Calculated properties

orthorhombic PdCs₂H₂ in Pnnm, orthorhombic was studied in r²SCAN+SOC (remark: doubtful: it includes the strain energy of another functional's geometry), where its ΔE_f equals -0.3 eV/atom.

monoclinic AlGa₂AsSe₃ in Cm, monoclinic was studied in PET-OMAD-S (machine-learned potential), where its ΔE_f equals -0.6 eV/atom.

Nb8RuAl3C4 in Imm2 was studied in DFT-r2SCAN, where its ΔE_f equals -0.6 eV/atom.

Within DFT-PBEsol, Pd4Pt2Ge3 in Amm2 is found to have a ΔE_f of -0.5 eV/atom.

monoclinic MoWLa₂C₃ in Cm, monoclinic was studied in r²SCAN+SOC (remark: doubtful: it includes the strain energy of another functional's geometry), where its ΔE_f equals -0.3 eV/atom.

rhombohedral Zn₃Cu₂Rh₂ in R3̄m, rhombohedral was studied in DFT-HSE06, where its ΔE_f equals -0.3 eV/atom.

orthorhombic GaAlZn₄Ag₂O₈ in Amm2, orthorhombic was studied in MACE-MPA-0 (machine-learned potential), where its ΔE_f equals -1.6 eV/atom.

orthorhombic SrLi₂AsH in Cmcm, orthorhombic was studied in DFT-HSE06, where its ΔE_f equals -0.9 eV/atom.

monoclinic Al₂In₃P₅ in C2, monoclinic was studied in MACE-MPA-0+D3(BJ) (machine-learned potential), where its ΔE_f equals -0.3 eV/atom.

orthorhombic Ag₂Au₃Ba₃ in Cmcm, orthorhombic was studied in SG4 (remark: doubtful: it includes the strain energy of another functional's geometry), where its ΔE_f equals -0.5 eV/atom.

hexagonal Na₂SeS in P6₃mc, hexagonal was studied in SevenNet-0 (machine-learned potential), where its ΔE_f equals -0.8 eV/atom.

monoclinic Pt₅Fe in C2/m, monoclinic was studied in DFT-r2SCAN, where its ΔE_f equals -0.2 eV/atom.

Within WC, monoclinic NbTaY₂N₄O₂ in Pm, monoclinic (remark: doubtful: it includes the strain energy of another functional's geometry) is found to have a ΔE_f of -2.0 eV/atom.

Within DFT-r2SCAN, monoclinic PbSnBaTe₃ in C2/m, monoclinic is found to have a ΔE_f of -0.9 eV/atom.

triclinic CdAuAgO₄ in P1̄, triclinic was studied in WC (remark: doubtful: it includes the strain energy of another functional's geometry), where its ΔE_f equals -0.4 eV/atom.

trigonal Zn₃Ti₉C₂N in P3̄m1, trigonal was studied in r²SCAN+D3(BJ), where its ΔE_f equals -0.7 eV/atom.